Computed values

At the r²SCAN molecular dynamics level, the recoil ejection of TiO4 from the surface of initially adsorbate-free TiN(100) slab with O added at an areal density of 8.4 nm⁻² (kick along the outward normal to the group TiO4 as a whole with ligands that it shared with its neighbours, which has 1 Ti-N and 4 O-Ti bonds to the surface and whose Ti lies 0.25 Å below the highest atom, 0.71 nm² cell at 0 K, one trajectory after a recoil of 29.64 eV) shows a rise of the TiO4 (at 114.72 fs) of 3.50 Å.